First-principles data

Hf5ZrN3(221) (space group C2/m) / DFT-r2SCAN / surface formation energy 2.17 J m-2
CrNi6Cu (space group P4/mmm), (100) surface / DFT-r2SCAN / surface formation energy 2.45 J m-2
Ti3PdO (space group I4/mcm) / DFT-r2SCAN / volumetric mass density 6.47 g/cc / energy relative to competing phases 20 meV per atom / cohesive energy 5.61 eV per atom / total density of states (TDOS) at EF 0.67 per eV per atom
Hg3Cd8TaSe12 (space group P1) / r2SCAN+rVV10 / E_form -0.49 eV per atom
LiCu2O2(001) (space group Pnma) / DFT-r2SCAN / E_vac − E_VBM 3.99 eV
RbSr2Nb3O10 (space group P4/mbm) / DD-RSH-CAM with spin-orbit coupling / calculated Eg^dir − Eg (DD-RSH-CAM) 0.00 eV
Ag3AsS4(010) (space group Pmn2_1), atoms: as cut / HSE06, as a correction to r2SCAN+rVV10 / HSE06 ionization potential 5.90 eV / electron affinity (EA) from the HSE06 hybrid functional 4.19 eV
danburite (CaSi2B2O8), Cl at an interstitial site / r2SCAN, against HSE06's band edges / donor level below the CBM 4.96 eV / acceptor level above the VBM 2.72 eV / depth of the deepest CTL from the closest band edge 2.72 eV